{"compound": "monoclinic CdZnRb2OSe2", "space_group": "Cm", "method": "HSE", "remark": "doubtful: it includes the strain energy of another functional's geometry", "energy of mixing from Rb2Cd2OSe2 and Rb2Zn2OSe2 in the C2/m structure [meV/atom]": 7.856}